Simulation summary

Formula & Symmetry & Theory & Result \\
\hline
AmO2F2 & R-3m & r2SCAN+rVV10 shifted to the HSE06 gap & refractive index at 589 nm (across c) 1.61; refractive index at 589 nm (along c) 2.11 \\
Ge2 Sb1 Sc6 Te3 & C2/m, No. 12 & r2SCAN & resistivity times mean free path along worst axis 43.5 ×10⁻¹⁶ Ω m² \\